Calculated properties

compound  symmetry  system  method  result
CaLi$_{2}$N  #156  -  r²SCAN  total magnetic moment per atom 0.00 μB per atom
SnCuPd$_{2}$  #123  spin-orbit: if heavy  the Boltzmann equation for a metal (on r2SCAN's electron-phonon coupling, with PBEsol's spin-orbit correction)  resistivity due to phonon scattering at 300 K, calculated with the r2SCAN functional and any correction for spin-orbit interaction 11.34 uOhm cm; phonon-limited resistivity at 300 K along the most conductive direction (r2SCAN, with any spin-orbit correction) 8.24 uOhm cm; maximum-to-minimum directional resistivity ratio from r2SCAN with any spin-orbit coupling correction 1.69; r2SCAN electron mean free path at 300 K, including any spin-orbit correction 10.3 nm; Drude relaxation time at 300 K 10.5 fs; line resistivity at 8 nm linewidth and 300 K (square cross-section, r2SCAN with any spin-orbit coupling correction) 17.4 uOhm cm
AlY$_{3}$S$_{6}$  #36  -  HSE06+D3  total magnetic moment per atom 0.00 μB per atom
ScNdTe$_{6}$  #59  -  r2SCAN+rVV10, from the optical spectrum  free-carrier plasma energy 5.97 eV
Ge$_{5}$AsTe$_{4}$  #139  -  r2SCAN+rVV10, from the optical spectrum  free-carrier plasma energy 4.84 eV
GaCdAgTe$_{3}$  #8  -  Boltzmann equation in r2SCAN+rVV10  relative coherence contribution to the lattice thermal conductivity at 300 K (dispersion-corrected r2SCAN) 4.00 %; highest-to-lowest directional ratio of lattice thermal conductivity κ$_{l}$ at 300 K obtained by solving the BTE with r2SCAN force constants 1.32; minimum over directions of the lattice thermal conductivity κ$_{l}$ at 300 K from r2SCAN Boltzmann transport 1.42 W/m·K; r2SCAN+vdW average phonon linewidth-to-frequency ratio at 300 K 3.4 %; Tr(κ$_{L}$)/3 at 300 K from DFT (r2SCAN) and the Boltzmann transport equation 1.60 W/m·K
ordered Bi$_{2}$Te$_{1.5}$S$_{1.5}$  #160  -  HSE06+D3  heat of formation -0.33 eV atom⁻¹
ZnCdHg  #69  -  r2SCAN+rVV10  volume 19.7 Å3/atom
ZrLu$_{3}$N$_{4}$  #65  -  r²SCAN  volume 12.8 Å3/atom
L10 CuNi  -  -  r²SCAN  volume 10.9 Å3/atom
MgZnS2  P-4m2  -  r²SCAN  heat of formation -1.30 eV atom⁻¹
Bi2ZnO2F4  P21/c  -  HSE06  calculated E$_{g}$ (direct) 4.26 eV; crystal density 8.03 g/cc; E$_{compound}$ − E$_{competing}$ phases 23 meV per atom